Relaxed structures from a DFT study of these cases:
- Mg on Ga's site with added H near the interface of amorphous HfO2 on amorphous InGaZnO4
- Mg on Ga's site near the interface of amorphous HfO2 on amorphous InGaZnO4

They can include metastable forms and reference structures, such as a clean host or a free molecule. Learned potentials proposed many of the starting structures, and made any amorphous part.

A periodic cell (Ga19HHf40In20MgO160Zn20), relaxed in r2SCAN:
261
Lattice="11 0 0 0 11 0 0 0 26.3517" pbc="T T T"
O 7.869 1.049 0.063
O 6.055 8.394 0.104
In 1.728 9.312 0.236
O 4.383 5.706 0.436
O 5.184 0.084 0.465
Ga 0.868 4.348 0.71
O 3.444 8.269 0.673
In 9.524 2.169 0.895
O 10.368 5.594 0.878
Zn 5.248 2.023 1
O 0.217 7.962 1.122
O 7.62 9.787 1.538
Zn 6.986 7.502 1.588
O 7.18 5.427 1.705
In 4.853 9.575 1.83
O 0.752 10.3 1.846
In 1.885 1.053 1.904
In 9.697 9.575 1.857
O 0.758 2.856 1.978
O 1.847 5.382 1.972
Zn 7.274 0.6 2.096
O 3.663 2.168 2.185
Ga 8.997 5.519 2.239
In 3.649 6.612 2.203
O 8.792 7.467 2.297
O 6.625 2.422 2.367
Ga 0.665 6.782 2.48
O 9.266 0.854 2.642
O 9.226 3.666 2.64
O 5.374 7.755 2.777
O 3.209 10.465 2.822
Zn 2.955 3.787 2.883
Zn 6.204 4.209 2.941
O 1.998 7.837 3.14
O 5.849 10.863 3.426
O 4.507 4.907 3.46
O 10.465 5.941 3.634
Ga 1.628 9.632 3.571
Zn 4.244 0.96 3.706
In 0.109 3.856 3.783
Zn 8.16 2.467 3.874
O 10.345 9.307 3.92
O 1.224 0.653 4.081
O 7.689 6.003 4.535
In 9.136 7.624 4.515
In 10.193 0.392 4.59
O 2 4.031 4.567
In 5.825 7.202 4.743
Ga 6.826 10.404 4.889
O 6.765 3.314 5.015
O 3.717 6.885 4.962
O 7.305 8.678 4.993
O 8.168 0.707 5.236
O 10.179 2.664 5.184
O 3.758 1.764 5.379
O 2.105 9.488 5.423
In 3.653 4.86 5.523
Ga 7.282 4.833 5.91
In 2.04 0.654 6.069
Zn 5.432 2.2 6.085
Ga 3.04 8.078 6.139
O 5.66 5.639 6.321
O 5.987 0.122 6.386
O 9.932 7.552 6.461
O 10.973 10.753 6.477
O 4.773 8.553 6.761
Zn 0.407 8.825 6.763
Ga 10.618 3.104 6.929
Ga 7.74 1.019 7.104
O 0.092 4.812 7.397
O 8.373 4.904 7.393
O 1.828 7.483 7.367
O 3.28 4.531 7.528
O 0.997 1.959 7.562
Ga 9.77 6.137 7.576
Ga 4.877 10.209 7.562
O 6.489 2.32 7.702
Zn 5.599 7.033 7.704
O 3.139 10.809 7.722
O 9.207 2.184 7.753
Zn 1.752 5.666 8.071
O 8.454 10.614 8.073
In 10.406 0.421 8.401
O 7.248 7.313 8.647
O 0.614 9.597 8.845
In 7.844 3.498 8.987
Zn 2.047 2.359 9.068
Ga 4.298 4.568 9.139
O 5.73 10.543 9.146
O 4.554 6.462 9.22
O 10.285 6.736 9.307
In 7.569 9.223 9.288
Ga 2.399 10.02 9.261
Zn 5.571 1.516 9.446
O 3.947 2.724 9.449
O 6.115 4.474 9.893
O 3.659 8.91 9.913
O 2.383 5.493 10.03
Ga 10.926 8.379 10.076
O 7.338 1.889 10.248
O 2.258 0.489 10.342
O 10.181 0.946 10.38
O 9.284 3.942 10.45
In 6.366 6.58 10.507
Ga 3.189 7.202 10.474
O 9.319 9.1 10.634
Ga 9.706 5.696 10.732
O 1.381 2.833 10.869
O 1.404 7.931 11.085
O 6.602 8.732 11.114
Mg 4.99 10.021 11.058
In 8.434 0.541 11.342
Zn 0.69 0.554 11.504
O 5.217 1.162 11.54
In 3.352 1.994 11.471
Ga 1.698 4.52 11.531
O 8.214 6.337 11.571
Zn 6.42 2.789 11.886
O 0.047 5.291 11.916
O 4.569 6.776 11.853
O 3.419 4.03 12.122
In 9.852 3.198 12.378
In 8.491 8.356 12.511
O 0.431 10.002 12.631
O 4.269 9.57 12.787
O 7.994 2.052 12.907
Ga 4.492 5.253 12.856
Ga 1.067 8.318 12.966
O 8.169 10.436 13.046
O 10.867 1.538 13.128
O 6.124 4.354 13.092
Zn 5.467 8.241 13.321
O 10.375 7.513 13.356
O 2.968 1.249 13.482
O 2.01 6.698 13.475
O 1.127 3.909 13.621
Zn 7.704 5.649 13.589
O 7.106 7.474 13.763
H 3.821 1.544 13.851
O 9.384 4.558 13.933
Zn 10.257 10.678 13.934
Hf 0.204 5.725 14.11
Zn 3.44 10.091 14.335
Hf 1.338 2.163 14.514
Hf 7.423 0.896 14.63
O 4.28 5.52 14.698
O 1.828 8.82 14.803
O 5.551 2.191 15.017
Hf 2.976 7.095 15.297
O 4.659 8.258 15.28
Hf 5.635 4.185 15.372
O 8.964 10.833 15.406
O 0.647 0.315 15.533
O 7.326 5.114 15.593
O 8.376 2.304 15.73
O 1.632 5.623 15.844
O 6.076 10.806 15.752
O 2.83 2.613 15.879
O 0.009 2.786 15.915
O 10.173 5.982 15.895
O 3.322 10.735 16.118
Hf 9.159 4.241 16.158
Hf 9.967 1.123 16.592
Hf 4.511 1.252 16.576
Hf 1.27 9.714 16.733
Hf 5.814 9.001 16.765
O 7.497 8.02 16.921
O 10.77 8.235 17.135
O 2.374 7.827 17.168
O 5.365 4.215 17.313
Hf 0.568 6.387 17.442
Hf 1.763 3.351 17.518
O 10.874 4.316 17.654
O 10.458 10.581 17.84
O 8.287 4.615 17.927
O 5.058 7.37 17.878
O 5.852 1.45 18.056
Hf 6.731 6.09 18.148
Hf 9.015 8.736 18.147
O 9.306 1.966 18.311
O 3.46 2.26 18.289
O 2.218 10.238 18.372
O 5.087 9.892 18.52
O 2.102 5.138 18.571
O 7.942 10.388 18.57
O 1.009 1.957 18.659
Hf 3.516 8.481 19.014
Hf 5.213 3.2 19.166
O 8.084 7.171 19.204
Hf 9.803 3.772 19.299
O 10.565 6.116 19.316
Hf 9.646 0.411 19.659
Hf 2.538 0.819 19.699
O 5.815 5.273 19.683
O 1.643 7.763 19.712
Hf 6.293 0.222 19.762
O 9.954 8.908 19.985
O 6.834 2.495 20.178
O 4.548 1.252 20.382
Hf 1.364 5.762 20.385
O 8.602 4.773 20.52
O 0.491 0.156 20.62
O 2.986 9.911 20.623
O 0.402 4.023 20.715
O 4.249 7.574 20.652
O 9.667 2.2 20.773
O 4.148 3.814 20.793
O 8.089 0.157 20.935
Hf 9.241 6.677 20.913
Hf 0.768 9.109 21.054
O 2.253 1.985 21.388
O 5.971 9.898 21.448
Hf 4.657 5.704 21.591
Hf 7.536 3.53 21.749
O 0.141 7.006 21.762
Hf 0.363 2.236 21.879
O 7.895 7.813 21.866
O 2.533 5.916 21.994
Hf 4.115 2.32 22.324
O 6.5 5.194 22.274
Hf 4.167 9.209 22.259
Hf 7.889 9.762 22.407
O 2.065 8.673 22.608
O 10.061 9.54 22.575
O 4.017 0.21 22.841
O 6.149 2.415 22.88
O 8.94 5.611 22.854
O 5.076 7.37 23.091
O 4.141 4.279 23.212
O 8.702 2.882 23.279
O 0.594 0.808 23.453
O 0.395 3.395 23.52
Hf 1.52 6.948 23.462
Hf 7.237 6.708 23.561
O 8.504 0.1 24.021
O 7.243 8.748 24.121
O 3.253 2.109 24.295
Hf 9.675 4.417 24.361
Hf 10.389 10.411 24.381
O 3.95 9.254 24.511
O 6.111 0.298 24.564
Hf 7.293 1.99 24.591
O 0.083 6.013 24.607
O 2.945 6.33 24.709
Hf 4.113 0.231 24.87
O 5.886 5.822 24.884
O 0.601 8.621 24.89
Hf 1.19 2.056 25.002
Hf 3.995 4.341 25.178
O 8.481 6.339 25.255
Hf 4.578 7.409 25.32
O 8.226 3.602 25.631
O 5.563 3.054 25.726
Hf 7.26 10.021 25.794
O 10.781 0.802 25.922
O 10.737 3.337 25.923
Hf 10.145 7.269 25.877
O 9.291 9.247 25.916
O 2.251 3.686 26.003
O 2.371 0.382 26.109
Zn 6.837 4.826 26.262

A periodic cell (Ga19HHf40In20MgO160Zn20, charge +2), relaxed in HSE06:
261
Lattice="11 0 0 0 11 0 0 0 26.3517" pbc="T T T"
O 7.837 1.06 0.066
O 6.017 8.401 0.111
In 1.698 9.319 0.239
O 4.352 5.726 0.422
O 5.178 0.072 0.47
Ga 0.841 4.327 0.738
O 3.408 8.279 0.672
In 9.5 2.136 0.893
O 10.36 5.595 0.866
Zn 5.232 2.013 1
O 0.179 7.968 1.127
O 7.643 9.768 1.517
Zn 6.965 7.479 1.571
O 7.179 5.406 1.667
In 4.841 9.545 1.812
In 1.89 1.034 1.912
In 9.695 9.546 1.861
O 0.749 10.289 1.865
O 0.797 2.852 2.022
O 1.835 5.373 1.983
Zn 7.258 0.565 2.089
O 3.653 2.141 2.201
Ga 8.993 5.489 2.214
In 3.632 6.593 2.198
O 8.768 7.428 2.297
O 6.587 2.383 2.406
Ga 0.656 6.776 2.466
O 9.242 3.655 2.638
O 9.246 0.874 2.66
O 5.357 7.729 2.784
O 3.228 10.436 2.821
Zn 2.938 3.766 2.902
Zn 6.188 4.198 2.864
O 1.994 7.817 3.135
O 5.874 10.792 3.435
O 4.516 4.87 3.459
O 10.469 5.916 3.619
Ga 1.672 9.611 3.571
Zn 4.274 0.927 3.688
Zn 8.158 2.439 3.823
In 0.12 3.849 3.807
O 10.27 9.286 3.916
O 1.254 0.569 4.103
O 7.686 5.956 4.541
In 9.133 7.568 4.48
In 10.216 0.358 4.576
O 2.016 4.004 4.613
In 5.812 7.115 4.723
Ga 6.854 10.329 4.886
O 3.719 6.792 4.972
O 6.85 3.24 5.074
O 7.296 8.591 5.099
O 8.204 0.614 5.248
O 10.279 2.588 5.198
O 3.796 1.694 5.388
O 2.079 9.397 5.45
In 3.694 4.777 5.548
Ga 7.307 4.793 5.922
Zn 5.499 2.126 6.035
In 2.069 0.602 6.071
Ga 3.024 7.977 6.135
O 5.673 5.579 6.32
O 6.028 0.053 6.39
O 9.983 7.461 6.408
O 10.986 10.722 6.477
Zn 0.432 8.762 6.696
O 4.727 8.462 6.783
Ga 10.723 2.976 6.942
H 7.573 8.054 6.968
Ga 7.804 0.965 7.074
O 0.157 4.695 7.371
O 8.378 4.896 7.434
O 1.847 7.327 7.368
Ga 9.873 6.032 7.509
Ga 4.903 10.121 7.519
O 1.087 1.865 7.649
O 3.435 4.372 7.599
O 6.543 2.251 7.701
O 3.193 10.8 7.715
O 9.254 2.141 7.767
Zn 5.54 6.928 7.757
O 7.368 7.679 7.843
Zn 1.844 5.489 8.014
O 8.475 10.628 8.152
In 10.456 0.336 8.403
O 0.675 9.506 8.803
In 7.884 3.415 8.957
O 5.742 10.468 9.121
Zn 2.193 2.11 9.193
Ga 2.432 9.979 9.216
Zn 5.579 1.411 9.283
Ga 4.33 4.472 9.286
O 4.731 6.342 9.343
O 10.327 6.606 9.262
In 7.675 9.137 9.269
O 4.085 2.599 9.745
O 3.631 8.769 9.784
O 6.232 4.428 10.046
O 2.494 5.315 10.006
Ga 0.034 8.236 9.995
O 7.11 1.902 10.349
O 2.388 0.374 10.382
O 10.229 0.864 10.361
Ga 3.187 7.087 10.403
O 9.188 3.851 10.544
O 9.422 8.953 10.517
Ga 9.745 5.593 10.704
O 6.599 8.424 10.836
Mg 5.055 9.623 10.817
O 1.531 2.648 10.976
In 6.265 6.355 11.065
O 1.461 7.804 11.078
In 8.451 0.688 11.294
Zn 0.768 0.558 11.525
Ga 1.767 4.355 11.527
O 8.341 6.349 11.567
In 3.491 1.829 11.747
Zn 6.806 3.352 11.757
O 0.117 5.173 11.86
O 4.377 6.868 11.882
O 5.148 0.393 11.96
O 3.492 4.063 12.273
In 8.798 8.376 12.435
In 9.968 3.247 12.485
O 0.449 9.906 12.568
O 4.726 10.185 12.704
O 8.075 2.177 12.818
O 8.089 10.425 12.834
Ga 1.201 8.287 12.986
O 10.865 1.517 13.121
O 6.283 4.706 13.053
Ga 3.79 5.668 13.115
O 10.554 7.456 13.368
O 2.729 1.005 13.483
O 2.184 6.675 13.522
O 1.151 3.891 13.63
Zn 7.857 5.849 13.74
O 7.355 7.676 13.667
Zn 6.13 9.085 13.799
Zn 10.458 10.694 13.941
O 9.431 4.612 13.978
Hf 0.321 5.708 14.172
Zn 3.416 10.321 14.377
Hf 7.497 0.958 14.469
Hf 1.394 2.098 14.496
O 5.712 2.181 14.852
O 4.314 5.635 14.871
O 4.58 8.55 14.92
O 1.9 8.904 14.881
Hf 5.746 4.229 15.107
O 9.105 10.953 15.238
O 6.474 10.452 15.257
O 0.72 0.344 15.609
O 8.364 2.353 15.711
O 7.317 5.255 15.743
Hf 3.143 7.284 15.663
O 2.747 2.678 15.894
O 10.965 2.815 15.86
O 1.638 5.758 15.866
O 10.162 6.001 15.86
Hf 9.241 4.204 16.136
O 4.004 10.84 16.199
Hf 9.952 1.193 16.572
Hf 4.53 1.708 16.553
Hf 5.525 9.323 16.721
Hf 0.981 9.675 16.822
O 5.197 3.775 16.949
O 7.176 8.118 17.061
O 10.482 8.237 17.128
O 4.408 7.676 17.313
O 1.992 7.895 17.288
Hf 0.431 6.428 17.441
Hf 1.757 3.451 17.54
O 10.862 4.345 17.621
O 10.354 10.618 17.814
O 8.395 4.637 17.912
Hf 7.029 6.105 17.872
O 5.785 1.401 18.047
Hf 8.825 8.839 18.175
O 2.168 10.336 18.246
O 9.286 2.009 18.299
O 3.413 2.402 18.343
O 2.035 5.242 18.585
O 7.843 10.53 18.574
O 0.969 2.059 18.658
O 5.067 9.817 18.686
Hf 3.337 8.568 19.022
Hf 5.24 3.291 19.101
O 5.801 5.273 19.085
O 8.143 7.168 19.162
Hf 9.84 3.763 19.319
O 10.519 6.117 19.342
Hf 9.553 0.443 19.679
Hf 2.492 0.897 19.668
Hf 6.199 0.238 19.803
O 1.498 7.874 19.79
O 9.838 9.133 19.96
O 6.793 2.568 20.177
O 4.493 1.304 20.392
Hf 1.297 5.848 20.395
O 8.564 4.747 20.48
O 0.453 0.24 20.611
O 4.12 7.536 20.571
O 2.91 9.992 20.596
O 0.377 4.07 20.746
O 9.653 2.219 20.775
O 4.262 3.94 20.772
Hf 9.177 6.62 20.934
O 8.003 0.205 20.972
Hf 0.631 9.203 21.111
O 2.234 2.074 21.357
O 5.913 9.9 21.492
Hf 4.492 5.794 21.712
Hf 7.468 3.595 21.762
O 0.028 7.047 21.784
Hf 0.34 2.248 21.88
O 7.887 7.827 21.865
O 2.413 5.948 22.046
O 6.416 5.308 22.128
Hf 4.083 2.374 22.296
Hf 4.074 9.284 22.256
Hf 7.831 9.778 22.411
O 1.989 8.726 22.602
O 10.025 9.576 22.582
O 3.968 0.256 22.84
O 8.818 5.544 22.842
O 6.094 2.49 22.904
O 4.972 7.421 23.081
O 4.049 4.322 23.218
O 8.646 2.881 23.268
O 0.564 0.819 23.457
O 0.34 3.386 23.544
Hf 7.178 6.729 23.54
Hf 1.435 7.013 23.493
O 8.458 0.094 24.036
O 7.18 8.751 24.112
O 3.217 2.137 24.29
Hf 9.635 4.395 24.361
Hf 10.346 10.427 24.401
O 3.897 9.296 24.504
O 6.074 0.319 24.561
Hf 7.256 2.003 24.585
O 10.999 6.031 24.578
O 2.876 6.384 24.723
O 5.817 5.841 24.835
Hf 4.083 0.268 24.87
O 0.564 8.629 24.908
Hf 1.161 2.063 25.006
Hf 3.943 4.359 25.192
O 8.426 6.358 25.237
Hf 4.519 7.445 25.312
O 8.185 3.606 25.614
O 5.51 3.081 25.743
Hf 7.229 10.029 25.787
O 10.759 0.792 25.93
Hf 10.092 7.267 25.88
O 9.258 9.239 25.894
O 10.696 3.321 25.956
O 2.208 3.697 26.006
O 2.348 0.391 26.123
Zn 6.804 4.854 26.209

A periodic cell (Ga19HHf40In20MgO160Zn20, charge +1, net moment 1 μB), relaxed in HSE06:
261
Lattice="11 0 0 0 11 0 0 0 26.3517" pbc="T T T"
O 7.894 1.062 0.056
O 6.057 8.431 0.085
In 1.717 9.343 0.235
O 4.393 5.716 0.4
O 5.192 0.108 0.471
O 3.434 8.298 0.633
Ga 0.887 4.333 0.721
In 9.559 2.139 0.873
O 10.42 5.614 0.88
Zn 5.221 2.036 0.975
O 0.207 7.976 1.135
Zn 6.991 7.486 1.529
O 7.686 9.776 1.504
O 7.207 5.424 1.635
In 4.863 9.567 1.783
In 1.902 1.05 1.907
In 9.718 9.509 1.867
O 0.76 10.294 1.88
Zn 7.268 0.588 2.042
O 0.795 2.854 2.008
O 1.869 5.378 1.981
In 3.627 6.634 2.099
O 3.66 2.18 2.215
Ga 9.019 5.507 2.203
O 8.769 7.429 2.326
O 6.582 2.42 2.368
Ga 0.667 6.773 2.478
O 9.261 3.678 2.612
O 9.233 0.929 2.678
O 5.349 7.731 2.718
Zn 6.171 4.228 2.791
O 3.24 10.456 2.805
Zn 2.987 3.82 2.911
O 2.017 7.82 3.135
O 5.883 10.821 3.392
O 4.56 4.974 3.494
O 10.485 5.925 3.638
Ga 1.71 9.621 3.575
Zn 4.278 0.938 3.687
Zn 8.157 2.453 3.761
In 0.118 3.848 3.797
O 10.227 9.28 3.939
O 1.232 0.576 4.102
O 7.686 5.889 4.509
In 9.074 7.571 4.517
In 10.191 0.353 4.578
O 2.023 4.037 4.592
In 5.801 6.982 4.598
Ga 6.836 10.287 4.844
O 7.181 8.531 5.014
O 6.872 3.166 5.07
O 3.75 6.872 5.09
O 10.265 2.607 5.2
O 8.186 0.544 5.257
O 3.761 1.685 5.389
O 2.102 9.435 5.452
In 3.624 4.846 5.596
Ga 7.301 4.73 5.891
Zn 5.468 2.13 6.009
In 2.011 0.629 6.074
Ga 2.999 8.034 6.231
O 5.971 0.034 6.323
O 5.663 5.51 6.303
O 9.875 7.479 6.463
O 10.953 10.72 6.496
Zn 0.346 8.77 6.716
Ga 10.65 3.014 6.953
Ga 7.754 0.95 7.054
O 4.586 8.464 7.158
O 0.07 4.731 7.42
O 8.339 4.855 7.412
O 1.741 7.394 7.388
Ga 4.857 10.23 7.506
O 1.01 1.888 7.639
O 3.291 4.476 7.616
Ga 9.764 6.062 7.582
O 6.485 2.22 7.686
Zn 5.607 6.853 7.699
O 3.115 10.814 7.726
O 9.19 2.133 7.756
Zn 1.721 5.574 8.106
O 8.403 10.587 8.116
In 10.363 0.351 8.423
O 7.205 7.229 8.676
O 0.583 9.528 8.835
In 7.808 3.429 8.942
H 4.029 8.421 8.981
O 5.658 10.503 9.128
Zn 2.071 2.187 9.19
Ga 2.314 10.037 9.213
Zn 5.511 1.458 9.323
Ga 4.202 4.507 9.295
O 4.51 6.406 9.304
O 10.285 6.621 9.326
In 7.592 9.13 9.266
O 3.972 2.63 9.611
O 3.59 8.762 9.788
O 6.097 4.452 10.013
O 2.371 5.32 10.125
Ga 10.932 8.28 10.054
O 7.103 1.927 10.312
O 2.317 0.378 10.392
O 10.13 0.886 10.383
O 9.04 3.909 10.575
In 6.338 6.574 10.566
Ga 3.088 7.008 10.63
O 9.319 8.97 10.562
Ga 9.627 5.644 10.768
O 1.427 2.669 10.971
Mg 5.033 9.904 10.967
O 1.441 7.922 11.072
O 6.576 8.681 11.052
In 8.363 0.7 11.362
Zn 0.692 0.64 11.582
O 8.183 6.365 11.614
O 5.221 0.755 11.741
In 3.445 1.858 11.663
Zn 6.697 3.336 11.733
Ga 1.679 4.334 11.681
O 10.99 5.173 11.901
O 4.494 6.793 11.911
O 3.502 3.949 12.156
In 9.796 3.262 12.518
In 8.55 8.426 12.472
O 0.286 9.968 12.557
O 4.312 9.695 12.74
O 7.907 2.189 12.879
Ga 4.439 5.271 12.931
Ga 1.023 8.349 12.981
O 8.124 10.505 12.974
O 10.731 1.581 13.179
O 6.158 4.563 13.156
O 2.58 1.04 13.334
O 10.375 7.481 13.324
O 2 6.719 13.443
Zn 5.532 8.432 13.44
O 1.157 3.918 13.601
Zn 7.728 5.838 13.747
O 7.188 7.672 13.787
Zn 10.197 10.728 13.906
O 9.365 4.641 14.003
Hf 0.215 5.742 14.131
Zn 3.239 10.353 14.167
Hf 1.371 2.115 14.496
Hf 7.367 0.991 14.612
O 1.845 8.883 14.721
O 4.242 5.533 14.751
O 5.612 2.278 15.071
Hf 2.982 7.168 15.268
O 4.694 8.267 15.251
Hf 5.664 4.253 15.413
O 8.9 10.9 15.369
O 0.611 0.327 15.504
O 8.371 2.376 15.703
O 7.331 5.23 15.689
O 6.046 10.849 15.706
O 1.629 5.699 15.81
O 2.822 2.618 15.859
O 0.013 2.802 15.922
O 10.189 6.024 15.911
O 3.3 10.765 16.069
Hf 9.184 4.275 16.201
Hf 4.499 1.275 16.532
Hf 9.939 1.155 16.555
Hf 1.293 9.766 16.718
Hf 5.826 9.041 16.753
O 7.508 8.068 16.924
O 2.394 7.888 17.122
O 10.798 8.274 17.124
O 5.377 4.283 17.337
Hf 0.59 6.426 17.437
Hf 1.757 3.362 17.502
O 10.885 4.353 17.645
O 10.472 10.62 17.8
O 5.079 7.412 17.859
O 5.84 1.476 18.032
O 8.309 4.626 17.961
Hf 6.753 6.117 18.138
Hf 9.037 8.769 18.13
O 9.327 1.99 18.29
O 3.465 2.289 18.262
O 2.233 10.277 18.359
O 2.106 5.162 18.541
O 5.1 9.925 18.495
O 7.962 10.421 18.549
O 1.026 2.009 18.692
Hf 3.541 8.514 19
Hf 5.22 3.218 19.148
O 8.129 7.194 19.187
Hf 9.837 3.775 19.3
O 10.592 6.141 19.314
Hf 9.678 0.421 19.636
Hf 6.316 0.259 19.734
Hf 2.558 0.852 19.687
O 5.843 5.303 19.683
O 1.669 7.779 19.676
O 9.986 8.989 19.956
O 6.839 2.504 20.163
O 4.559 1.279 20.364
Hf 1.384 5.777 20.364
O 8.644 4.773 20.534
O 0.526 0.182 20.616
O 4.271 7.604 20.635
O 3.004 9.93 20.603
O 9.709 2.201 20.746
O 0.424 4.046 20.724
O 4.178 3.836 20.782
O 8.114 0.176 20.912
Hf 9.264 6.68 20.898
Hf 0.801 9.131 21.024
O 2.28 2.006 21.387
O 5.997 9.926 21.425
Hf 4.684 5.728 21.571
Hf 7.531 3.549 21.727
O 0.169 7.036 21.734
O 7.926 7.831 21.847
Hf 0.388 2.24 21.862
O 2.558 5.94 21.968
Hf 4.194 9.234 22.23
Hf 4.134 2.338 22.308
O 6.523 5.22 22.267
Hf 7.912 9.779 22.373
O 2.086 8.694 22.587
O 10.081 9.558 22.565
O 4.047 0.234 22.832
O 6.171 2.431 22.879
O 8.967 5.642 22.854
O 5.095 7.397 23.069
O 8.72 2.9 23.233
O 4.158 4.29 23.193
Hf 1.547 6.968 23.427
O 0.612 0.822 23.452
O 0.41 3.39 23.522
Hf 7.272 6.73 23.541
O 8.521 0.116 24.012
O 7.269 8.767 24.097
O 3.269 2.121 24.294
Hf 9.71 4.417 24.324
Hf 10.412 10.415 24.36
O 3.979 9.276 24.478
O 6.132 0.314 24.573
Hf 7.329 1.992 24.557
O 0.114 6.023 24.577
O 2.97 6.348 24.681
Hf 4.137 0.243 24.854
O 5.911 5.864 24.861
O 0.635 8.636 24.89
Hf 1.211 2.066 24.995
Hf 3.998 4.356 25.151
O 8.515 6.361 25.25
Hf 4.595 7.435 25.265
O 8.255 3.6 25.576
O 5.569 3.092 25.727
Hf 10.183 7.27 25.847
Hf 7.306 10.027 25.764
O 10.812 0.8 25.923
O 10.751 3.337 25.934
O 9.324 9.241 25.88
O 2.264 3.695 26
O 2.393 0.386 26.122
Zn 6.866 4.817 26.187
